formula; symmetry; method; result
YCuOSe; P4/nmm; DFT-r2SCAN; "rms displacement of Y along c at 298 K 0.084 Å; 298 K rms displacement ⟨u_⊥c²⟩^(1/2) of yttrium atoms 0.072 Å; rms displacement of Cu along c at 298 K 0.143 Å; 298 K rms displacement ⟨u_⊥c²⟩^(1/2) of copper atoms 0.145 Å; rms displacement of O along c at 298 K 0.094 Å; 298 K rms displacement ⟨u_⊥c²⟩^(1/2) of oxygen atoms 0.072 Å"
double perovskite Sr₂TmRuO₆; -; DFT-r2SCAN; "root mean square displacement (RMSD) of Ru along the crystallographic a axis at 298 K 0.052 Å; Ru rms displacement from equilibrium along b, ⟨u_b²⟩^(1/2), at 298 K 0.052 Å; rms displacement of Ru along c at 298 K 0.053 Å; root mean square displacement (RMSD) of O along the crystallographic a axis at 298 K 0.086 Å; O rms displacement from equilibrium along b, ⟨u_b²⟩^(1/2), at 298 K 0.091 Å; rms displacement of O along c at 298 K 0.088 Å"
Sc₂S₃; C2/m; DFT-r2SCAN; "root mean square displacement (RMSD) of Sc along the crystallographic a axis at 298 K 0.084 Å; Sc rms displacement from equilibrium along b, ⟨u_b²⟩^(1/2), at 298 K 0.082 Å; rms displacement of Sc along c at 298 K 0.091 Å; root mean square displacement (RMSD) of S along the crystallographic a axis at 298 K 0.083 Å; S rms displacement from equilibrium along b, ⟨u_b²⟩^(1/2), at 298 K 0.083 Å; rms displacement of S along c at 298 K 0.085 Å"
TlCuZrSe₃; Cmcm; DFT-r2SCAN; "root mean square displacement (RMSD) of Zr along the crystallographic a axis at 298 K 0.091 Å; Zr rms displacement from equilibrium along b, ⟨u_b²⟩^(1/2), at 298 K 0.112 Å; rms displacement of Zr along c at 298 K 0.117 Å; root mean square displacement (RMSD) of Se along the crystallographic a axis at 298 K 0.094 Å; Se rms displacement from equilibrium along b, ⟨u_b²⟩^(1/2), at 298 K 0.105 Å; rms displacement of Se along c at 298 K 0.099 Å"
Hf₂Pt₂InBi; I4̄2d; DFT-r2SCAN; "rms displacement of Bi along c at 298 K 0.069 Å; 298 K rms displacement ⟨u_⊥c²⟩^(1/2) of bismuth atoms 0.067 Å"
Ba₄PdP₂; I4̄2d; r2SCAN+rVV10; "rms displacement of Ba along c at 298 K 0.116 Å; 298 K rms displacement ⟨u_⊥c²⟩^(1/2) of barium atoms 0.123 Å; rms displacement of Pd along c at 298 K 0.165 Å; 298 K rms displacement ⟨u_⊥c²⟩^(1/2) of palladium atoms 0.142 Å; rms displacement of P along c at 298 K 0.110 Å; 298 K rms displacement ⟨u_⊥c²⟩^(1/2) of phosphorus atoms 0.118 Å"
Na3Y3(BO3)4; P63mc; DFT-r2SCAN; "rms displacement of Na along c at 298 K 0.159 Å; 298 K rms displacement ⟨u_⊥c²⟩^(1/2) of sodium atoms 0.104 Å; rms displacement of Y along c at 298 K 0.072 Å; 298 K rms displacement ⟨u_⊥c²⟩^(1/2) of yttrium atoms 0.074 Å; rms displacement of B along c at 298 K 0.086 Å; 298 K rms displacement ⟨u_⊥c²⟩^(1/2) of boron atoms 0.080 Å"
Rb2Zn3S4; Ibam; DFT-r2SCAN; "root mean square displacement (RMSD) of S along the crystallographic a axis at 298 K 0.111 Å; S rms displacement from equilibrium along b, ⟨u_b²⟩^(1/2), at 298 K 0.111 Å; rms displacement of S along c at 298 K 0.114 Å"